PBEsol gives CaAg (space group Cmcm, no. 63) a density of states within about 0.2 eV of the Fermi level of 0.580 states/eV per atom and a mean Fermi velocity of 5.399 10⁵ m/s.